Simulation summary

formula; symmetry; system; measured; theory; remark; me* [mₑ]
Ca2Hf7O16; R-3, No. 148; -; -; GGA-PBEsol; -; 2.90
Tl3TeO3F3; R3, No. 146; -; -; AK13; -; 0.75
CsGaSe3; Cc, No. 9; -; -; r²SCAN; doubtful; 0.99
BaPbF6; R-3, No. 148; -; -; GGA-PBEsol; -; 0.72
GaSe2; P1; +2.4% uniaxial strain along [100]; -; r²SCAN; -; 0.25
C8H2Cl4O4; C2/m; at 6 GPa; -; rVV10; -; 2.06
C8H6CrSe4; P-1; -; -; rVV10; doubtful; 2.12
Pb3Cl4Br2; P-3m1, No. 164; -; -; LDA (VWN); -; 0.42
InB6Sb7; R3, No. 146; -; -; GGA-PBEsol; -; 0.31
Cs2CuIrI6; Fm-3m, No. 225; -; -; TASK; -; 0.23
GaAl3P2Sb2; Amm2, No. 38; uniaxially strained by -3% along [001]; -; HSE; -; 0.21
21H-SiC; -; +2% (0001) biaxial strain, out-of-plane dimension fixed; unstrained SiC (phase not stated): electron mass = 0.6 m_e (mean value); GGA-PBEsol; -; 0.46
Na2ThP2; P-3m1, No. 164; -; -; HSEsol; -; 0.55
N2O; Pnma, No. 62; -; -; GLLB-SC; doubtful: the result may have an error that comes from the set-up or the analysis; 4.65
C8O4Se2; Pca2_1, No. 29; -; -; mBJ; -; 3.61
Cs2SiS3; C2/m, No. 12; -; -; EV93; -; 1.59